Task: estimate the DFT (PBEsol) result for Zr4CN2 (I4/mmm) (+1% uniaxial strain along [110]).
Answer: mean strain normal to the load axis -0.316 %